Calculated properties

[HSE06 on r2SCAN geometries] amorphous InGaZnO4 (cooled at 3 K/ps), O atom (bonded to 1 Ga and 2 Zn at 1.87 to 1.95 Å), defect-free, quenched sample 8 (remark: such values missed their lab check; a learned potential made the glass): quadrupole coupling C_Q of ¹⁷O = -3.89 MHz